Q: What does r2SCAN+rVV10 give for H4NiO2F2 in C2/m, #12?
A: The strong optical absorption onset E_onset at 10 μm⁻¹ is 6.448 eV, the power reflection coefficient at 589 nm is 4.803 %, the n at 589 nm is 1.561, the optical extinction coefficient at a wavelength of 589 nm is 0.000, the n at 193 nm is 1.897 and the optical extinction coefficient at a wavelength of 193 nm is 0.136.

Task: estimate the r2SCAN result for Zr8C4N in P-4m2, #115.
Answer: electronic density of states near the Fermi level (within about 0.4 eV) 0.437 states/eV per atom

Q: What does rev-vdW-DF2 give for O2BrF in Cc, #9?
A: The volume is 16.2 Å^3/atom.

Q: What does DSH give for scheelite-type LuVO4 in I41/a, #88 (uniaxial strain ε = +3% along [110])?
A: The strong optical absorption onset E_onset at 10 μm⁻¹ is 5.567 eV, the power reflection coefficient at 589 nm is 13.35 %, the n at 589 nm is 2.151, the optical extinction coefficient at a wavelength of 589 nm is 0.000, the n at 193 nm is 2.605 and the optical extinction coefficient at a wavelength of 193 nm is 1.183.

Q: What does LAK give for Ba3Ga3Si2SbO14 in P321?
A: The strong optical absorption onset E_onset at 10 μm⁻¹ is 5.381 eV, the power reflection coefficient at 589 nm is 8.009 %, the n at 589 nm is 1.789, the optical extinction coefficient at a wavelength of 589 nm is 0.000, the n at 193 nm is 2.019 and the optical extinction coefficient at a wavelength of 193 nm is 0.189.

Task: estimate the HSE06 result for wurtzite-derived Mg2PN3 (uniaxial strain ε = +0.75% along [001]).
Answer: theoretical min. direct gap 5.848 eV, median optical excitation energy 10.98 eV, strain energy per atom 0.266 meV per atom and σ (uniaxial, tension positive) 1.168 GPa

Task: estimate the r2SCAN result for Pd8Mn in I4/mmm, #139.
Answer: crystallographic density D_x 11.22 g/cm3, nearest-neighbor distance averaged over all atoms 2.741 Å, lattice constant a 8.299 Å, lattice parameter c 3.896 Å and mean distance d_avg of the 12 nearest atoms from the Mn site 2.745 Å

Task: estimate the PBEsol result for CTe2 in Pnma, #62.
Answer: direction-averaged hole mass m_h (harmonic mean) 0.582 m_e

Task: estimate the MGGAC result for MgSiAsP in C2, #5 (C2 atomic arrangement).
Answer: direction-averaged hole mass m_h (harmonic mean) 0.398 m_e

Task: estimate the HSE06 result for BaAu2 in P6/mmm, #191 (remark: doubtful).
Answer: mean Fermi speed 7.352 10⁵ m/s

Q: What does PET-MAD-S 1.6 (machine-learned potential) give for Pb5SSe4 in C2/m (remark: without LO-TO splitting)?
A: The maximum zone-center phonon frequency (no LO-TO splitting) is 177 cm^-1.

Task: estimate the PBEsol+SOC result for CaMnAs in P4/nmm, #129 (pressurized to 4.5 GPa).
Answer: total magnetic moment per atom 0.69 μ_B/atom

Task: estimate the optB86b-vdW result for BeCuGaSe3 in Cc, #9 (remark: doubtful: it includes the strain energy of another functional's geometry).
Answer: energy relative to the Cm ordering with 71% unlike pairs -1.051 meV per atom

Task: estimate the HSE06+BSE result for H3Se2 in P1, #1 (pressurized to 4 GPa).
Answer: lowest direct exciton binding energy 0.575 eV and index of refraction at 589 nm (excitons included) 2.796

Task: estimate the TASK result for chalcopyrite ZnGeP2 in I-42d (-1% biaxial strain in the (110) plane).
Answer: theoretical VBM–CBM gap 1.83 eV
Measurements on unstrained ZnGeP2 (I-42d) find a band gap of 2.2 eV.

Task: estimate the CHGNet 0.3.0 (machine-learned potential) result for YI3O9 in P21/c.
Answer: G_VRH 12.50 GPa, VRH-averaged elastic modulus E 29.82 GPa, ν_H 0.193, aggregate compressional wave velocity V_P 2.598 km/s, speed of sound (shear waves, polycrystal) 1.602 km/s and Debye temperature (elastic) 208.4 K

Q: What does LDA give for CaPtO3 in P63mc, #186?
A: The theoretical VBM–CBM gap is 1.88 eV.

Q: What does HSEsol give for Sc4SSeTe4 in Cm, #8?
A: The theoretical VBM–CBM gap is 1.23 eV.

Task: estimate the r2SCAN+D3(BJ) result for CCl3F3Si in C2/m, #12 (pressurized to 1.5 GPa).
Answer: lowest ω_opt(Γ) (< 0 if imaginary) 19.21 cm^-1

Task: estimate the r2SCAN+D3(BJ) result for C8H6Te2 in P21/c, #14 (pressurized to 1 GPa).
Answer: direction-averaged hole mass m_h (harmonic mean) 0.912 m_e

Q: What does r2SCAN give for Sc9Pd11 in I4/m (at 4 GPa)?
A: The theoretical VBM–CBM gap is 0.00 eV.

Task: estimate the r2SCAN result for NiCo4 in I4/mmm, #139 (in the unit cell of NiCu4).
Answer: total magnetic moment per atom 1.64 μ_B/atom

Task: estimate the r2SCAN result for Li6PO5I in F-43m (+1% biaxial strain in the (001) plane).
Answer: electron band mass 0.54 m_e

Q: What does HSE06 give for AgC2N3 in Pnma, #62 (remark: doubtful: it relaxed to a cell whose proportions differ from the given one's by over 8%)?
A: The theoretical VBM–CBM gap is 5.28 eV.